Simulation summary

compound	symmetry	functional	theoretical band gap Eg [eV]
PbTh(BO3)2	R-3	HSE06	5.45
Na2LiNi3O8	Pm	r2SCAN+U	0.11
Na3ScF6	P21/c	HSE06	9.15
alpha-YSF	-	DD-r2SCANH with spin-orbit coupling	2.83
Bi2O2S	Pnnm	G0W0 with spin-orbit coupling	1.33
Sr2Ni3Sb2O12	C2/m	r2SCAN	0.78
Zr2CAs	R-3m	r2SCAN	0.00
Ce2Pd6Zn11	R-3m	PBE	0.00